First-principles data

Ba2LuPO6 (Fm-3m) (+1.6% biaxial strain in the (001) plane) was studied in r2SCAN meta-GGA (remark: without LO-TO splitting), where its top optical phonon equals 739 cm⁻¹.